Relaxed structures from a DFT study of Sb on Al's site at the Al core of the 90° Shockley partial in AlSb (F-43m)

They can include metastable forms and reference structures, such as a clean host or a free molecule. Learned potentials proposed many of the starting structures, and made any amorphous part.

The defect in the dipole's cell (Al287Sb289), relaxed in r2SCAN:
576
Lattice="21.3824 -21.4636 0.0156 23.9224 21.4636 -0.0279 0 0 17.4789" pbc="T T T"
Al 24.732 -17.426 0.009
Sb 17.073 -14.754 0.016
Sb 24.629 -14.75 0.008
Al 19.601 -13.853 0.016
Sb 11.965 -11.174 0.029
Sb 19.567 -11.173 0.018
Sb 27.088 -11.14 0.002
Al 14.513 -10.284 0.006
Al 22.093 -10.279 0.012
Sb 22.134 -7.6 0.016
Sb 29.624 -7.612 0.002
Al 32.136 -6.755 0.023
Al 9.402 -6.651 0.023
Al 17.114 -6.704 0.013
Al 24.656 -6.696 0.008
Sb 32.197 -4.077 0.023
Sb 17.26 -4.028 0.017
Sb 24.793 -4.016 0.008
Al 4.165 -3.109 0.006
Al 19.817 -3.132 0.009
Al 27.317 -3.111 -0.002
Sb 20.17 -0.468 0.003
Al 1.22 0.454 0.018
Al 8.528 0.545 0.024
Sb 23.028 3.127 -0.001
Sb 38.583 3.086 0.015
Al 25.564 4.042 -0.001
Al 41.109 4.033 -0.008
Al 18.112 4.065 0.003
Sb 18.198 6.723 0.007
Sb 25.69 6.717 0.002
Sb 33.328 6.655 0.038
Al 20.698 7.608 0.001
Al 28.226 7.607 0.009
Al 35.872 7.58 0.006
Sb 13.214 10.25 -0.015
Sb 20.726 10.276 0.006
Sb 28.272 10.29 0.004
Al 15.719 11.114 0.028
Al 23.229 11.184 -0.003
Al 30.806 11.188 0.02
Sb 23.19 13.86 -0.007
Sb 30.792 13.879 0.001
Al 18.185 14.667 -0.009
Al 25.7 14.761 -0.01
Sb 25.577 17.438 -0.022
Al 20.544 18.31 -0.019
Sb 3.771 -0.443 0.079
Al 33.302 3.951 0.092
Sb 15.694 13.774 0.075
Al 34.717 -3.281 0.216
Al 15.079 0.631 0.308
Sb 35.247 -0.67 0.736
Al 12.688 0.652 1.353
Sb 37.891 -0.668 1.933
Sb 11.932 3.169 2.045
Sb 31.344 -0.499 2.13
Al 26.475 0.47 2.109
Al 7.034 4.119 2.149
Al 14.379 4.142 2.143
Al 9.472 7.639 2.116
Sb 18.482 -18.327 2.195
Al 20.994 -17.421 2.197
Sb 20.871 -14.749 2.197
Sb 28.353 -14.691 2.174
Al 15.759 -13.899 2.203
Al 23.383 -13.852 2.193
Sb 15.758 -11.202 2.205
Sb 23.345 -11.177 2.193
Sb 30.828 -11.173 2.166
Al 33.348 -10.361 2.181
Al 18.297 -10.287 2.207
Al 25.851 -10.268 2.192
Al 10.703 -10.226 2.217
Sb 33.339 -7.713 2.188
Sb 18.345 -7.599 2.217
Sb 25.885 -7.597 2.191
Sb 10.74 -7.51 2.209
Al 13.346 -6.723 2.21
Al 20.887 -6.703 2.204
Al 28.397 -6.718 2.184
Sb 5.478 -3.987 2.206
Sb 21.032 -4.023 2.212
Sb 28.5 -4.041 2.183
Al 38.259 -3.311 2.19
Al 31.009 -3.176 2.203
Al 16.096 -3.116 2.247
Al 23.569 -3.11 2.189
Sb 23.917 -0.442 2.17
Al 19.039 0.436 2.224
Al 5.081 0.471 2.246
Al 42.787 0.472 2.15
Sb 4.588 3.126 2.178
Sb 19.294 3.111 2.188
Sb 26.837 3.134 2.172
Al 37.18 3.895 2.197
Al 21.802 4.025 2.188
Al 29.415 4.005 2.182
Sb 37.134 6.613 2.184
Sb 21.926 6.7 2.187
Sb 29.507 6.694 2.186
Sb 14.45 6.785 2.179
Al 16.962 7.6 2.191
Al 24.439 7.615 2.187
Al 32.063 7.569 2.233
Sb 16.974 10.256 2.208
Sb 24.485 10.293 2.185
Sb 32.099 10.277 2.204
Al 19.47 11.154 2.19
Al 27.006 11.197 2.186
Sb 19.431 13.822 2.19
Sb 26.985 13.879 2.178
Al 21.921 14.737 2.179
Al 29.511 14.793 2.186
Sb 21.798 17.41 2.166
Al 24.284 18.328 2.161
Sb 23.923 20.999 2.165
Al 35.833 -6.864 2.301
Sb 13.589 -4.102 2.269
Al 7.992 -3.007 2.261
Sb 16.548 -0.467 2.255
Sb 34.533 3.038 2.326
Sb 35.795 -4.212 2.428
Sb 7.682 -0.336 2.389
Al 33.791 0.457 2.66
Sb 12.759 -0.436 3.89
Al 38.899 0.453 4.235
Al 12.234 -3.046 4.285
Sb 41.483 -0.466 4.272
Sb 27.593 -0.45 4.333
Al 30.097 0.465 4.259
Sb 15.547 3.102 4.306
Sb 8.235 3.275 4.344
Al 41.103 4.023 4.345
Al 10.736 4.121 4.254
Sb 10.719 6.777 4.287
Sb 25.554 17.42 4.349
Al 20.544 18.33 4.344
Sb 22.246 -18.334 4.381
Al 24.744 -17.427 4.382
Sb 17.069 -14.766 4.383
Sb 24.624 -14.757 4.377
Al 19.598 -13.864 4.381
Al 27.119 -13.847 4.375
Sb 11.965 -11.192 4.396
Sb 19.571 -11.186 4.384
Sb 27.073 -11.184 4.374
Al 14.514 -10.297 4.414
Al 22.095 -10.287 4.379
Al 29.581 -10.323 4.356
Sb 29.577 -7.67 4.368
Sb 14.558 -7.613 4.422
Sb 22.139 -7.61 4.381
Al 32.097 -6.894 4.374
Al 17.1 -6.679 4.413
Al 24.655 -6.697 4.374
Al 9.463 -6.536 4.389
Sb 32.093 -4.258 4.363
Sb 39.482 -4.109 4.404
Sb 24.789 -4.022 4.371
Sb 9.511 -3.804 4.371
Al 4.134 -3.128 4.381
Al 19.829 -3.114 4.423
Al 27.307 -3.122 4.363
Sb 3.762 -0.458 4.367
Al 15.253 0.414 4.397
Al 1.24 0.463 4.351
Al 22.716 0.46 4.393
Sb 23.044 3.128 4.369
Sb 30.663 3.097 4.394
Sb 38.558 3.112 4.363
Al 18.049 3.999 4.363
Al 25.58 4.038 4.36
Sb 33.321 6.64 4.445
Sb 18.167 6.675 4.374
Sb 25.705 6.72 4.365
Al 13.215 7.637 4.361
Al 20.672 7.578 4.369
Al 28.241 7.62 4.366
Al 35.871 7.562 4.378
Sb 13.208 10.286 4.371
Sb 20.712 10.25 4.37
Sb 28.295 10.31 4.366
Al 15.728 11.101 4.401
Al 23.215 11.168 4.369
Al 30.833 11.229 4.377
Sb 15.713 13.75 4.445
Sb 23.179 13.844 4.363
Sb 30.847 13.935 4.363
Al 18.185 14.685 4.385
Al 25.687 14.747 4.36
Sb 17.269 -3.993 4.468
Sb 20.164 -0.447 4.458
Al 33.287 3.935 4.512
Al 34.513 -3.306 4.605
Al 8.814 0.683 4.672
Sb 34.01 -0.685 5.142
Al 11.181 0.635 5.746
Sb 31.354 -0.669 6.311
Sb 11.908 3.152 6.415
Sb 30.831 -11.181 6.539
Sb 5.475 -4.024 6.546
Al 30.963 -3.3 6.537
Al 7.995 -3.06 6.536
Sb 37.895 -0.516 6.471
Al 26.462 0.487 6.543
Al 42.767 0.455 6.462
Sb 4.597 3.13 6.55
Al 14.4 4.029 6.503
Al 21.791 4.013 6.548
Sb 14.434 6.698 6.527
Al 9.48 7.623 6.488
Al 24.436 7.6 6.549
Sb 26.972 13.858 6.542
Al 21.921 14.741 6.546
Al 29.495 14.764 6.54
Sb 21.798 17.42 6.532
Al 24.287 18.336 6.533
Sb 23.942 21.011 6.502
Sb 18.457 -18.341 6.56
Al 20.976 -17.435 6.564
Sb 20.859 -14.76 6.568
Sb 28.359 -14.709 6.566
Al 15.807 -13.872 6.581
Al 23.373 -13.864 6.563
Sb 15.793 -11.196 6.587
Sb 23.334 -11.189 6.566
Al 18.322 -10.284 6.575
Al 25.839 -10.281 6.555
Al 33.341 -10.334 6.572
Al 10.701 -10.234 6.577
Sb 33.334 -7.683 6.584
Sb 18.372 -7.605 6.578
Sb 25.865 -7.613 6.561
Sb 10.715 -7.52 6.573
Al 35.84 -6.856 6.639
Al 28.378 -6.754 6.554
Al 20.908 -6.709 6.572
Al 13.273 -6.607 6.569
Sb 28.45 -4.09 6.556
Sb 21.074 -4.036 6.587
Sb 13.332 -3.896 6.582
Al 38.219 -3.197 6.564
Al 23.601 -3.114 6.571
Al 15.947 -3.043 6.622
Sb 7.374 -0.441 6.626
Sb 23.942 -0.449 6.568
Al 18.829 0.448 6.619
Al 4.885 0.453 6.588
Sb 19.268 3.106 6.553
Sb 26.82 3.148 6.555
Al 29.381 4.037 6.553
Al 37.273 4.015 6.583
Al 7.065 4.094 6.559
Sb 21.919 6.691 6.553
Sb 29.494 6.718 6.561
Sb 37.191 6.698 6.562
Al 16.939 7.57 6.559
Al 32.044 7.601 6.6
Sb 16.965 10.233 6.583
Sb 24.481 10.279 6.551
Sb 32.089 10.298 6.57
Al 19.467 11.128 6.556
Al 27.003 11.179 6.55
Sb 19.44 13.794 6.554
Sb 35.806 -4.203 6.718
Sb 34.735 3.085 6.702
Sb 16.215 -0.368 6.759
Al 35.469 0.5 7.024
Sb 11.146 -0.432 8.276
Al 11.802 -3.027 8.643
Al 39.144 0.443 8.603
Al 30.361 0.461 8.615
Al 10.748 4.096 8.613
Sb 22.24 -18.339 8.747
Al 24.737 -17.431 8.743
Sb 24.631 -14.754 8.745
Al 27.115 -13.806 8.732
Sb 27.089 -11.143 8.738
Al 29.602 -10.276 8.719
Sb 14.549 -7.574 8.734
Sb 29.624 -7.609 8.738
Sb 39.47 -4.137 8.722
Sb 9.279 -3.983 8.748
Al 4.173 -3.117 8.741
Al 27.328 -3.109 8.742
Sb 20.166 -0.464 8.738
Sb 41.645 -0.475 8.681
Sb 27.77 -0.448 8.663
Al 22.692 0.462 8.725
Sb 8.299 3.127 8.71
Sb 23.027 3.127 8.738
Sb 30.697 3.119 8.712
Sb 15.631 3.258 8.727
Al 25.563 4.041 8.739
Al 41.109 4.022 8.735
Al 18.124 4.076 8.741
Sb 18.201 6.732 8.746
Sb 25.688 6.716 8.741
Sb 10.711 6.752 8.667
Al 13.218 7.595 8.711
Al 20.702 7.612 8.74
Al 28.224 7.604 8.748
Al 35.872 7.582 8.746
Sb 13.214 10.247 8.723
Sb 20.727 10.279 8.745
Sb 28.268 10.285 8.742
Al 23.23 11.185 8.736
Sb 23.189 13.86 8.731
Sb 30.775 13.867 8.737
Al 18.183 14.665 8.73
Al 25.699 14.76 8.728
Sb 25.581 17.435 8.714
Al 20.538 18.308 8.718
Sb 17.077 -14.768 8.765
Al 19.601 -13.858 8.758
Sb 11.962 -11.172 8.768
Sb 19.574 -11.179 8.763
Al 14.505 -10.269 8.753
Al 22.098 -10.282 8.754
Sb 22.142 -7.604 8.761
Al 32.137 -6.755 8.761
Al 9.376 -6.662 8.757
Al 17.105 -6.695 8.755
Al 24.661 -6.695 8.751
Sb 32.197 -4.077 8.762
Sb 17.241 -4.018 8.758
Sb 24.808 -4.016 8.757
Al 19.807 -3.127 8.753
Sb 3.768 -0.453 8.813
Al 8.654 0.438 8.773
Al 1.218 0.452 8.754
Sb 38.58 3.084 8.754
Al 33.302 3.952 8.832
Sb 33.328 6.656 8.778
Al 15.718 11.112 8.767
Al 30.801 11.181 8.757
Sb 15.693 13.772 8.813
Al 34.717 -3.282 8.955
Al 15.097 0.667 9.049
Sb 35.246 -0.671 9.476
Al 12.729 0.659 10.124
Sb 37.89 -0.669 10.673
Sb 13.329 -3.888 10.777
Al 26.475 0.47 10.848
Sb 11.931 3.17 10.785
Al 9.467 7.647 10.84
Sb 18.483 -18.333 10.935
Al 20.993 -17.423 10.932
Sb 20.873 -14.751 10.936
Sb 28.356 -14.706 10.896
Al 15.758 -13.899 10.942
Al 23.384 -13.854 10.928
Sb 15.759 -11.199 10.938
Sb 23.349 -11.18 10.933
Sb 30.826 -11.167 10.898
Al 33.349 -10.362 10.919
Al 18.298 -10.285 10.944
Al 25.854 -10.268 10.927
Sb 33.34 -7.714 10.927
Sb 25.889 -7.598 10.931
Sb 10.713 -7.512 10.943
Al 20.887 -6.704 10.942
Al 28.401 -6.719 10.923
Al 13.27 -6.595 10.878
Sb 5.486 -3.99 10.938
Sb 21.031 -4.023 10.947
Sb 28.507 -4.042 10.926
Al 38.259 -3.312 10.93
Al 31.014 -3.175 10.944
Al 15.979 -3.068 10.917
Al 23.57 -3.108 10.929
Sb 31.346 -0.499 10.87
Sb 23.915 -0.441 10.908
Al 42.783 0.467 10.887
Sb 4.595 3.124 10.909
Sb 19.295 3.116 10.928
Sb 26.837 3.134 10.912
Al 37.18 3.896 10.937
Al 21.804 4.027 10.928
Al 29.415 4.005 10.922
Al 7.05 4.099 10.855
Al 14.379 4.144 10.884
Sb 37.133 6.615 10.923
Sb 21.926 6.701 10.926
Sb 29.506 6.693 10.926
Sb 14.449 6.787 10.921
Al 16.962 7.601 10.931
Al 24.439 7.614 10.927
Sb 16.974 10.257 10.948
Sb 24.484 10.293 10.924
Sb 32.094 10.278 10.942
Al 19.47 11.154 10.93
Al 27.005 11.195 10.925
Sb 19.43 13.822 10.93
Sb 26.98 13.877 10.918
Al 21.921 14.736 10.918
Al 29.504 14.791 10.922
Sb 21.792 17.409 10.902
Al 24.277 18.326 10.892
Sb 23.916 20.996 10.897
Al 10.698 -10.227 10.957
Sb 18.344 -7.596 10.952
Al 35.833 -6.864 11.04
Al 8.012 -3.033 10.964
Sb 16.548 -0.447 10.993
Al 19.044 0.442 10.96
Al 5.082 0.467 10.968
Al 32.061 7.57 10.972
Sb 7.679 -0.36 11.112
Sb 34.533 3.039 11.066
Sb 35.795 -4.212 11.168
Al 33.792 0.458 11.4
Sb 12.764 -0.392 12.667
Al 12.149 -2.986 13
Sb 41.484 -0.467 13.014
Al 30.098 0.465 12.999
Al 38.9 0.453 12.975
Sb 15.55 3.111 13.05
Al 10.717 4.159 12.972
Sb 10.711 6.807 13.016
Sb 22.243 -18.333 13.115
Al 24.74 -17.424 13.109
Sb 17.07 -14.765 13.119
Sb 24.625 -14.755 13.112
Al 19.6 -13.864 13.119
Al 27.119 -13.846 13.096
Sb 11.963 -11.183 13.133
Sb 19.572 -11.185 13.121
Sb 27.075 -11.183 13.106
Al 22.097 -10.288 13.116
Al 29.582 -10.324 13.094
Al 14.498 -10.247 13.111
Sb 29.579 -7.67 13.108
Sb 22.14 -7.61 13.118
Sb 14.523 -7.54 13.088
Al 32.099 -6.895 13.113
Al 17.085 -6.667 13.135
Al 24.657 -6.698 13.112
Al 9.451 -6.535 13.127
Sb 32.097 -4.259 13.105
Sb 39.482 -4.108 13.143
Sb 17.197 -3.978 13.139
Sb 24.789 -4.024 13.109
Sb 9.471 -3.8 13.121
Al 4.115 -3.126 13.097
Al 19.784 -3.109 13.126
Al 27.308 -3.123 13.103
Sb 3.748 -0.456 13.086
Sb 27.593 -0.45 13.072
Al 15.27 0.426 13.148
Al 1.23 0.464 13.079
Al 22.715 0.459 13.131
Sb 23.043 3.127 13.109
Sb 30.664 3.098 13.133
Sb 38.559 3.112 13.102
Sb 8.217 3.306 13.077
Al 18.053 4.003 13.104
Al 25.579 4.038 13.1
Al 41.104 4.023 13.083
Sb 18.168 6.678 13.115
Sb 25.704 6.719 13.105
Al 13.215 7.643 13.101
Al 20.673 7.579 13.109
Al 28.24 7.619 13.106
Al 35.873 7.567 13.117
Sb 13.209 10.291 13.111
Sb 20.712 10.251 13.11
Sb 28.293 10.31 13.106
Al 15.729 11.104 13.141
Al 23.215 11.168 13.109
Al 30.83 11.229 13.117
Sb 23.178 13.843 13.104
Sb 30.839 13.936 13.103
Al 18.186 14.686 13.125
Al 25.686 14.745 13.1
Sb 25.541 17.418 13.08
Al 20.544 18.33 13.083
Sb 20.16 -0.447 13.193
Sb 33.322 6.644 13.184
Sb 15.714 13.753 13.185
Al 34.516 -3.306 13.346
Al 33.288 3.938 13.251
Al 8.776 0.712 13.372
Sb 34.011 -0.684 13.883
Al 11.137 0.756 14.415
Sb 31.354 -0.669 15.05
Sb 11.898 3.232 15.137
Sb 13.398 -3.96 15.179
Al 7.917 -3.014 15.23
Sb 37.898 -0.514 15.212
Al 42.77 0.457 15.202
Al 14.406 4.044 15.245
Al 9.477 7.63 15.229
Sb 23.946 21.014 15.241
Sb 18.458 -18.339 15.299
Al 20.978 -17.434 15.302
Sb 20.86 -14.759 15.307
Sb 28.349 -14.681 15.299
Al 15.803 -13.852 15.304
Al 23.375 -13.863 15.301
Sb 15.78 -11.168 15.292
Sb 23.334 -11.188 15.305
Sb 30.831 -11.175 15.28
Al 18.317 -10.277 15.304
Al 25.841 -10.285 15.292
Al 33.342 -10.331 15.312
Al 10.7 -10.236 15.319
Sb 33.336 -7.681 15.324
Sb 18.362 -7.597 15.301
Sb 25.866 -7.617 15.299
Sb 10.712 -7.519 15.309
Al 28.379 -6.757 15.294
Al 13.277 -6.651 15.302
Al 20.901 -6.705 15.302
Sb 28.45 -4.092 15.296
Sb 5.429 -4.021 15.271
Sb 21.044 -4.031 15.297
Al 30.962 -3.301 15.277
Al 38.222 -3.195 15.306
Al 23.581 -3.115 15.297
Sb 23.939 -0.451 15.306
Sb 7.335 -0.399 15.337
Al 4.848 0.465 15.311
Al 26.46 0.486 15.281
Sb 4.577 3.14 15.284
Sb 19.268 3.106 15.295
Sb 26.819 3.148 15.295
Al 21.791 4.013 15.29
Al 29.38 4.037 15.293
Al 37.276 4.017 15.322
Al 7.031 4.132 15.283
Sb 14.438 6.71 15.269
Sb 21.919 6.691 15.293
Sb 29.494 6.718 15.3
Sb 37.193 6.701 15.299
Al 16.943 7.577 15.301
Al 24.437 7.601 15.29
Al 32.044 7.601 15.34
Sb 16.968 10.239 15.323
Sb 24.481 10.279 15.291
Sb 32.087 10.299 15.31
Al 19.469 11.131 15.296
Al 27.002 11.179 15.291
Sb 19.442 13.796 15.294
Sb 26.973 13.859 15.284
Al 21.923 14.743 15.286
Al 29.496 14.767 15.283
Sb 21.8 17.421 15.272
Al 24.289 18.338 15.27
Al 35.842 -6.854 15.379
Al 15.982 -3.044 15.353
Al 18.84 0.447 15.363
Sb 34.738 3.087 15.441
Sb 35.809 -4.201 15.459
Sb 16.228 -0.372 15.501
Al 35.47 0.501 15.764
Sb 10.992 -0.176 16.939
Al 39.148 0.445 17.343
Sb 41.65 -0.473 17.422
Sb 27.768 -0.449 17.401
Al 30.359 0.46 17.354
Al 10.731 4.105 17.361
Sb 10.707 6.76 17.412
Sb 22.236 -18.338 17.489
Al 27.113 -13.801 17.48
Al 29.603 -10.279 17.465
Sb 14.564 -7.599 17.469
Sb 39.475 -4.135 17.463
Sb 9.105 -3.97 17.453
Sb 11.835 -2.94 17.468
Al 22.694 0.461 17.466
Sb 30.697 3.118 17.451
Sb 8.249 3.211 17.45
Sb 15.62 3.232 17.468
Al 13.216 7.599 17.452
